CuO (111) surface, no adsorbates, top Cu atom (originally bonded to 3 O), 1.39 nm² cell by r2SCAN+rVV10 (remark: a lower magnetic state may exist; r2SCAN+rVV10 distorts this crystal's cell) -> Bader charge of the Cu atom 0.99 e, length of the Cu atom's shortest bond to the surface 1.81 Å